First-principles data

Task: estimate the r2SCAN result for Al2NdLaO6 in R32.
Answer: bulk modulus K 205 GPa

Q: What does r2SCAN give for LiBaO in P4/nmm?
A: The magnetization M is 0.0 Bohr magnetons per atom.

Task: estimate the r2SCAN result for Ca3SrSi8 in P-3m1.
Answer: shear modulus G 39 GPa and Young's modulus 97 GPa

Task: estimate the r2SCAN result for FeB2 in P6/mmm.
Answer: magnetization M 0.6 Bohr magnetons per atom

Q: What does phonons alone in r2SCAN, at 300 K give for PdRh2Si in Pnma (spin-orbit: if heavy)?
A: The phonon-limited electrical resistivity at 300 K is 28.61 μΩ·cm and the 300 K mean free path of conduction electrons is 6.1 nm.

Task: estimate the r2SCAN result for ZnPt3O4 in P2/m.
Answer: formation enthalpy -0.7 eV per atom

Q: What does r2SCAN+U with independent particles and HSE06's gap give for CoFe3Rh8O16 in P-4m2 (gap: HSE06, wavelength: 496, thickness: 200)?
A: The variation of the optical absorption onset with polarisation is 0.05 eV, the α at λ = 496 nm is 10.33 per μm, the theoretical maximum solar cell efficiency for a film 200 nm thick is 18.9 % and the electronic contribution to the relative permittivity at the independent-particle level is 6.93.

Q: What does r2SCAN give for HfIn6S8 in Fm-3m?
A: The magnetization M is 0.0 Bohr magnetons per atom.